Q: What does r²SCAN+rVV10 give for LuO(NO$_{3}$) in Aem2?
A: The C44 is 27.1 GPa, the C55 is 22.4 GPa and the C66 is 31.4 GPa.